Computed values

compound  symmetry  case  functional  result
AlIrO4  I4_1md  uniaxially strained by +1% along [110]  optB88-vdW  DOS near EF (about ±0.4 eV) 0.327 states/eV per atom
AlRuTi  Amm2  uniaxially strained by +3% along [001]  PBEsol  DOS near EF (about ±0.4 eV) 0.993 states/eV per atom; strain-induced change in total energy 7.475 meV/atom; uniaxial normal stress (compression negative) 5.465 GPa
TaO3  Pm-3m  -  MS-B86bl  DOS near EF (about ±0.4 eV) 0.717 states/eV per atom
Nb6Mo5Ni  Immm  -  HISS  DOS near EF (about ±0.4 eV) 0.480 states/eV per atom